When orthorhombic Ta5Rh(010) (Cmmm, No. 65) (film 6.8 angstroms in thickness) is calculated with MS-PBEl, the N(E) within ~0.2 eV of E_F is 0.995 states/eV per atom. We ran LDA on bismuth incorporated on the sulfur sublattice (Bi_{S}) (site 2 of 3) in orthorhombic HgZn3S4 (Pmn2_1, No. 31) (1 of 16 replaced) (remark: doubtful) and found that its calculated max. energy gap near E_F is 0.470 eV. We ran PBEsol on orthorhombic Ag2Au2AsF(010) (Fdd2, No. 43) (film 10.7 angstroms in thickness) and found that its E_surf is 0.26 J m⁻². When tetragonal Ta4Ir5Zn (P4/mmm, No. 123) is calculated with HSE06, the calculated E_g is 0.00 eV. When monoclinic NbMoAl6(010) (C2/m, No. 12) (film 7.7 angstroms in thickness) is calculated with HSE06, the net spin moment is 0.03 Bohr magnetons per atom. We ran r2SCAN on neutral aluminum on the copper site (Al_{Cu}) in orthorhombic Rh2PtCuAl8 (C222, No. 21) (48-atom simulation cell) and found that its avg. 1NN radial relaxation around the defect (+ outward, − inward) is 0.079 Å and its largest displacement of a host atom is 0.172 Å. When a neutral N vacancy (site 3 of 4) in Hf3ZrN4 (R3m) (32-atom cell) is calculated with r2SCAN, the N(E) within ~0.4 eV of E_F is 0.330 states/eV per atom. When rhombohedral CoPt2Al4(0001) (R-3m, No. 166) (film 20.3 angstroms in thickness) is calculated with r²SCAN+SOC (remark: doubtful: the average over energy may be far from the value at the Fermi level itself, and can even change the other way), the N(E) within ~0.2 eV of E_F is 0.159 states/eV per atom. We ran HSEsol on Ga3NP2 (Imm2) and found that its calculated E_g is 1.05 eV. We ran HSE06 on orthorhombic SrCaAuN(110) (Cmcm, No. 63) (film 10.8 angstroms in thickness) (remark: doubtful: it includes the strain energy of another functional's geometry) and found that its E_surf is 1.02 J m⁻². We ran PBEsol on cadmium incorporated on the palladium sublattice (Cd_{Pd}) (9-fold site) in orthorhombic BaPd5Ga2 (Immm, No. 71) (1 of 20 replaced) and found that its N(E) within ~0.4 eV of E_F is 0.366 states/eV per atom. We ran r2SCAN on indium incorporated on the tin sublattice (In_{Sn}) (next to 6 S) in monoclinic Sn3PtS7Se (Cm, No. 8) (1 of 6 replaced) and found that its calculated highest occupied to lowest unoccupied eigenvalue gap is 0.000 eV. When arsenic incorporated on the selenium sublattice (As_{Se}) (3-fold site) in a sheet of Bi2Sb2Se3Te3 (1 of 6 replaced) is calculated with optB86b-vdW (remark: doubtful: it includes the strain energy of another functional's geometry), the energy of substitution is 1.30 eV. We ran r²SCAN+SOC on cubic MgZrPtAg(110) (F-43m, No. 216) (film 4.6 angstroms in thickness) and found that its work function Φ is 4.13 eV. We ran HSE06 on tetragonal BaGd2PdO5 (P4/mbm, No. 127) and found that its net spin moment is 1.56 Bohr magnetons per atom. When orthorhombic BaMg2Au (Cmcm, No. 63) is calculated with PBEsol, the cell volume per atom is 27.1 A^3/atom.